Crystal & Space group & System & Functional & Result \\
\hline
MgZn2Te3 & #44 & In-on-Zn substitution, substitution level 1/10 & AM05 & calculated largest spacing between adjacent energy levels near the Fermi level 1.285 eV; calculated electronic gap between occupied and empty levels 0.000 eV \\
Ga3P2Sb (010) & #44 & film 12.2 angstroms in thickness & r2SCAN+rVV10 & CBM depth below vacuum 4.09 eV \\